Compound	Space group	Case	Functional	ΔHf [eV atom⁻¹]	experimental value
brookite TiO2	Pbca	-	r2SCAN	-3.3	formation enthalpy = -941.8 kJ/mol, or -3.254 eV/atom (brookite, 298 K)
Zn2Be4SeS5	P1, no. 1	-	r2SCAN+rVV10	-1.1	-
Sr7CuIr16O48	P31m	-	r2SCAN	-1.3	-
RbCuS4	C2/c, no. 15	-	r2SCAN	-0.5	-
Th2P2Te	Pnma, no. 62	-	r2SCAN	-1.5	-
TbLuBr3	C2/m, no. 12	-	r2SCAN+rVV10	-1.7	-
ordered CoSe0.5S1.5	Pm, no. 6	-	r2SCAN	-0.4	-
BaTa8C8	P-42m, no. 111	-	r2SCAN	-0.5	-
CsTa2Se4	Pmmn	-	r2SCAN	-1.1	-
Cs12Ag5Bi6InBr36	C2/m	-	HSEsol	-1.2	-
Fr3Ga13As10	Pm-3, no. 200	spin polarization neglected	r2SCAN+rVV10	-0.4	-
CuF3	Fd-3m	-	r2SCAN	-1.6	-
Ti2Nb3O7(PO4)3	P2/c, no. 13	-	r2SCAN	-2.8	-
NaBiNi2Te2	P63/mmc, no. 194	-	r2SCAN	-0.4	-
TaNb2GeC2	P63/mmc, no. 194	spin polarization neglected	r2SCAN	-0.6	-
Hf2CuC	P63/mmc, no. 194	-	r2SCAN	-0.5	-
CaBi4O9	P2/c	-	r2SCAN+rVV10	-1.5	-
RuOsP	Pnma, no. 62	-	r2SCAN	-0.2	-
Sb3O4F7	P21/m, no. 11	-	r2SCAN+rVV10	-2.0	-
Pb3Se2S	Cmcm, no. 63	-	r2SCAN+rVV10	-0.6	-
ordered In0.5Al0.5Te	I-42d, no. 122	-	r2SCAN+rVV10	-0.4	-
Ca2AgIO6	Pnnm, no. 58	-	HSE06	-1.5	-
Ba3Y2O6	I4/mmm, no. 139	-	r2SCAN	-3.2	-
K12SiTe3F10	Im-3m	-	HSE06	-2.4	-